Computed values

formula  symmetry  method  low-frequency dielectric constant
monoclinic LaAgTeSe  P21/c  r2SCAN and r2SCAN+rVV10  21.8